Computed values

With GGA-PBEsol, we obtain for zinc at a Σ7 (0001) twist boundary in hexagonal close-packed ruthenium (0.75 solute atoms/nm²) (remark: the same calculation in r2SCAN missed its lab check) a strongest-binding-site segregation energy, relative to the most stable site in bulk Ru (negative if bound) of -0.66 eV.

With GGA-PBEsol, we obtain for N diffusion along the coincidence interface of Ru(0001) with TiN(001) (coincidence-site match of 16:11 surface cells, θ = 4.3°, TiN strain 3.1%, -0.2%) (remark: the same calculation in r2SCAN missed its lab check; an idealized interface) a solute segregation energy from the preferred site in bulk ruthenium (negative for binding) of -1.11 eV.

Calculations on B diffusion along the coincidence interface of Ru(0001) with β-Si3N4(0001) (matched at 25:3 surface cells, rotated by 30°, Si3N4 strained by 2.6% and 2.6%) with RPBE (remark: the same calculation in r2SCAN missed its lab check; an idealized interface) yield a solute segregation energy from the preferred site in bulk ruthenium (negative for binding) of -1.68 eV.

Calculations on H diffusion along the coincidence interface of Ru(0001) with N-terminated WC-type TaN(0001) (coincidence-site match of 16:13 surface cells, θ = 13.9°, TaN strain 2.2%, 2.2%) with RPBE (remark: the same calculation in r2SCAN missed its lab check; an idealized interface) yield a solute segregation energy from the preferred site in bulk ruthenium (negative for binding) of 0.01 eV.